First-principles data

Compound	Symmetry	Theory	Remark	Formation energy from the elements [eV atom⁻¹]
ZrNbMo2N4	Pmm2	SCAN	doubtful: it includes the strain energy of another functional's geometry	-1.0
ZnCu5Se	P4/mmm, no. 123	PBEsol	-	0.0
Sn2Ga4PtPdCa2	Amm2, no. 38	WC	-	-0.6
CrPbF6	R-3, no. 148	PBEsol	-	-2.4
W2GeSi3	Amm2, no. 38	PBEsol	-	-0.3
Y2La2O	P4/mmm, no. 123	HSE06	-	-1.2
LiCsSeO4	F-43m, no. 216	PBEsol	-	-1.5
SrCaSn2Te4	P2/m	vdW-DF2	-	-1.0